DFT results

When gaseous SbMe2(OEt) is calculated with PBE0-D3(BJ), the Sb-L bond length (L bound through C) is 2.148 angstrom, the Sb-L bond length (L bound through O) is 1.980 angstrom, the central Sb atomic charge from intrinsic atomic orbitals is 0.98 e and the q(Sb) of the central atom from Bader analysis is 1.35 e. When gaseous Sb(CF3)3⁺ (doublet, cation of: tris(trifluoromethyl)antimony) is calculated with ωB97X-D3(BJ), the center-to-ligand Sb-C separation is 2.228 angstrom, the minimum bond angle θ(C–Sb–C) is 104 ° and the θ$_{max}$(C–Sb–C) is 105 °.